At the r2SCAN level, Mo₂SiP (P2₁/c, no. 14) (superlattice with a 2 + 2 repeat) shows an average distance between P and its 8 nearest neighbours of 2.551 Å and an average distance between Si and its 8 nearest neighbours of 2.570 Å.